Simulation summary

Compound; Space group; Case; Theory; Nearest-neighbour Y–N distance, charge state 0 [angstrom]; Displacement of Y from the lattice site in charge state 0 [angstrom]; Nearest-neighbour Y–N distance, charge state -1 [angstrom]; Displacement of Y from the lattice site in charge state -1 [angstrom]
Si2CN4; Aea2; Y on C's site; r2SCAN meta-GGA; 2.05; 1.75; 2.01; 1.83